First-principles data

transition-state theory on r²SCAN+rVV10 predicts that tetrakis(dimethylamido)hafnium adsorbed on a full inhibitor layer of aniline (bound by aniline → C6H6N* + ½ H2; 2.0 per nm²) on bare W(110) (1.48 nm² cell) (remark: not checked against measurements; its electronic state is in doubt; with estimated vibrations) has an E_a(molecular desorption, 250 °C) in the Arrhenius rate law of 0.90 eV, a lg(A/s⁻¹) for desorption of the undissociated molecule, T = 250 °C of 19.1, a decadic logarithm of the molecular desorption rate constant in s⁻¹ at 150 °C of 8.4, a decadic logarithm of the molecular desorption rate constant in s⁻¹ at 250 °C of 10.4 and a decadic logarithm of the molecular desorption rate constant in s⁻¹ at 350 °C of 11.8.
transition-state theory on ωB97M-V//r²SCAN+rVV10 gives diethylzinc adsorbed on a full inhibitor layer of (dimethylamino)trimethylsilane (bound by SiMe3(NMe2) + H* → SiC3H9* + C2H7N; 2.8 per nm²) on amorphous SiO₂ film surface with an areal OH density of 4.1/nm² (surface cell area 1.45 nm²) (remark: not checked against measurements; one patch of a glass that a learned potential made; the slab has a lower form; with estimated vibrations) an E_a(molecular desorption, 250 °C) in the Arrhenius rate law of 0.52 eV, a decadic logarithm of the molecular desorption rate constant in s⁻¹ at 150 °C of 10.8, a decadic logarithm of the molecular desorption rate constant in s⁻¹ at 250 °C of 12.0 and a decadic logarithm of the molecular desorption rate constant in s⁻¹ at 350 °C of 12.8.